Computed values

[r2SCAN+rVV10] bilayer of GaSe-type GaInS2 (S-In-Ga-S from the bottom) on ZrS2 with its upper layer shifted 1/6 of the cell's long diagonal from AbC CaaC stacking, labels start at the bottom plane, anions in upper case, common lattice imposed by strain, AbC AbbA falls at 1/3 (remark: not checked against measurements): energy relative to AbC AbbA stacking = 44.03 meV per unit cell, van der Waals gap (distance between facing atomic planes) = 3.374 angstrom, electrostatic potential of the top vacuum region relative to the bottom one = 473.7 mV
[optB86b-vdW] bilayer of GaSe-type GaInSe2 (Se-In-Ga-Se from the bottom) on ZrSe2 in AbC CaaC stacking, stacking listed bottom to top, anions in uppercase, layers strained to a common in-plane lattice constant (remark: not checked against measurements; sensitive to the choice of valence shells): energy relative to AbC AbbA stacking = 80.60 meV per unit cell, van der Waals gap (distance between facing atomic planes) = 3.632 angstrom
[LDA] bilayer of GaSe-type GaInS2 (S-In-Ga-S from the bottom) on SnSe2 in AbC BccB stacking, stacking listed bottom to top, anions in uppercase, layers strained to a common in-plane lattice constant (remark: not checked against measurements): energy relative to AbC AbbA stacking = 5.55 meV per unit cell, van der Waals gap (distance between facing atomic planes) = 2.910 angstrom, electrostatic potential of the top vacuum region relative to the bottom one = 306.5 mV, in-plane rigid-layer mode frequency = 15.3 1/cm, LB mode frequency (rigid-layer approximation) = 29.1 1/cm
[r2SCAN+rVV10] a parallel bilayer of GaSe-type AlSe on HfSe2 in AbC CaaC stacking, sites lettered from the bottom, anions in capitals, strained to a common lattice (remark: not checked against measurements): energy relative to AbC AbbA stacking = 70.31 meV per unit cell, van der Waals gap (distance between facing atomic planes) = 3.853 angstrom, electrostatic potential of the top vacuum region relative to the bottom one = 104.3 mV